Compound, Space group, Functional, B K-edge XLD [Mb]
Mg3BN3, P63/mmc, BSE on r2SCAN, 19.10